First-principles data

SCAN predicts that Al6AsN5 (space group Cm) has a calculated smallest direct gap of 1.651 eV.
PET-OMAD-S (machine-learned potential) gives K2YBiS4 (space group P2/m) a G_H of 26.30 GPa, an aggregate Young's modulus Y (VRH) of 65.40 GPa, a ν_H of 0.243, a polycrystalline longitudinal sound velocity of 4.369 km/s, a polycrystalline transverse sound velocity of 2.545 km/s and a θ_D from elastic constants of 284.5 K.
HSE06 hybrid DFT predicts that SnSi4O9 (space group C2) (pressurized to 4.5 GPa) has a calculated band gap of 4.43 eV.
r2SCAN meta-GGA predicts that NbCo3Ge2 (space group P4/mmm) has a magnetic moment of 0.36 μB per atom.
r2SCAN meta-GGA predicts that RbCaSbBr6 (space group P312) has an effective mass of electrons of 1.12 m0.
As measured, TiCr2 (γ2, hexagonal high-temperature form, P63/mmc) at ambient pressure has a = 4.932, c = 7.961 Å (X-ray diffraction). r2SCAN meta-GGA predicts that C14 TiCr2 (pressurized to 9 GPa) has a lattice parameter along the a axis of 4.795 Å, a c-axis lattice parameter of 7.674 Å, a theoretical density of 6.601 g cm⁻³, a mean nearest-neighbour distance of 2.486 Å, a shortest bond length from Cr to its first coordination sphere of 2.350 Å and a distance from Cr to its farthest first-shell neighbor of 2.804 Å.
PET-OMat-S+D3(BJ) (machine-learned potential) predicts that In7GaP5As3 (space group P3m1) has a B_0 of 61 GPa.
N12 gives Ba2ZnAl (space group Imm2) a calculated band gap of 0.00 eV.
r2SCAN meta-GGA gives Cs4Ge2Cl4IBr3 (space group Amm2) a calculated band gap of 1.86 eV.
r2SCAN meta-GGA gives Cd5ZnS3Te3 (space group Cm) a volume per atom of 28.8 Å³ per atom.
r2SCAN+D3(BJ) gives Bi7PS12 (space group Pm) an E_form of -0.43 eV atom⁻¹.
DFT (PBEsol) gives Y2NiO4 (space group I4/mmm) a volume per atom of 11.6 Å³ per atom.
BEEF-vdW predicts that Au3Cd (space group I4/mmm) (uniaxial ε_[110] = +2%, ε_⊥ = 0) has a DOS within ~0.2 eV of E_F of 0.299 states/eV per atom, a mean magnitude of the group velocity on the Fermi surface of 13.42 10⁵ m/s, a ΔE vs. the undeformed cell of 2.627 meV atom⁻¹ and a σ (uniaxial, tension positive) of 2.256 GPa.
EAM (force field) predicts that ZrCo2Al (space group P4/mmm) (33% unlike-species pairs, P4/mmm ordering) has an energy difference ΔE with respect to the Fm-3m ordered configuration of -33.86 meV atom⁻¹.
DFT (PBEsol) predicts that AuPd5Sn6 (space group P-3m1) has a DOS within ~0.4 eV of E_F of 0.401 states/eV per atom.
DFT (PBEsol) predicts that Fr2NaLiSe2 (space group P-4m2) (under uniaxial strain of +3% in the [100] direction) has a volume per atom of 31.9 Å³ per atom.